compound & symmetry & case & functional & remark & result \\
\hline
tetragonal HfTiCu & P4/nmm, No. 129 & - & PBEsol & - & bulk elastic modulus 133 GPa \\
tetragonal Ba₃Ti₂S₇ & I4/mmm, No. 139 & - & revTPSS & - & D(E) averaged from about 0.4 eV below to about 0.4 eV above E_F 0.239 states/eV per atom \\
orthorhombic Ba₃CaS₄ & Cmmm, No. 65 & - & PBEsol & without LO-TO splitting & top zone-centre optical mode 250 cm^-1 \\
triclinic CuSnF₆ & P-1, No. 2 & - & PBEsol+SOC & - & maximum site-projected spin moment 0.745 Bohr magnetons; largest orbital moment magnitude on any atom 0.106 Bohr magnetons \\
NaCuHgSnSe4 & I-4 & +2.4% biaxial strain in the (110) plane & vdW-DF-C09 & - & E_strain 7.168 meV atom⁻¹; mean biaxial stress (tension positive) 1.630 GPa \\
orthorhombic WAlO₄ & Cmmm, No. 65 & (001) in-plane biaxial strain of -1% & PBEsol & without LO-TO splitting & top zone-centre optical mode 891 cm^-1 \\
Ge3C & R3m & -1.5% uniaxial strain along [11-20] & HISS & - & theoretical band gap 0.00 eV \\
monoclinic BaSr₂Tl₃S₃Cl₃ & Cm, No. 8 & (001) in-plane biaxial strain of -1% & HSE06 & - & theoretical direct band gap 3.526 eV \\
cubic Sr₃ZnO & Pm-3m, No. 221 & - & MACE-MPA-0 (machine-learned potential) & without LO-TO splitting & top zone-centre optical mode 188 cm^-1 \\
trigonal NbTa₃CN₃ & P3m1, No. 156 & - & PET-OMat-S (machine-learned potential) & without LO-TO splitting & top zone-centre optical mode 671 cm^-1 \\
tetragonal Rb₅LiSOTe & P4mm, No. 99 & - & PBEsol & - & formation enthalpy -1.06 eV per atom \\
monoclinic copper aluminum ditelluride & Pm, No. 6 & pressurized to 0.5 GPa & HSE06+D3(BJ) & doubtful & cell volume per atom 23.8 Å³/atom \\